Computed values

| Compound | Symmetry | Theory | Remark | Mixing energy relative to MgTl2SnS4 and MgIn2SnS4 in the I-42m structure [meV per atom] |
|---|---|---|---|---|
| MgTlInSnS4 | I222 | DFT (PBEsol) | doubtful: the cell and its end members may not have kept one structure | 1.049 |